L10 NiPd (P4/mmm) by DFT-PBEsol => orientation-averaged ρλ product 4.449 10⁻¹⁶ Ω m², bulk resistivity × MFP, basal plane 4.417 10⁻¹⁶ Ω m², out-of-plane (c-axis) ρλ product 4.517 10⁻¹⁶ Ω m²
HfNbS4 (P-3m1), Ta substituting for Nb, 1 in 4 by DFT (LDA) (remark: doubtful: it includes the strain energy of another functional's geometry) => substitutional energy -0.02 eV